DFT results

| compound | symmetry | system | theory | result |
|---|---|---|---|---|
| half-Heusler HoPtSb | - | - | PBEsol | lattice constant a 6.534 Å |
| BaHf3N4 | P63/mmc | C incorporated on the N sublattice (3-fold site), sublattice concentration 1/24 | PBEsol | substitution energy 2.63 eV |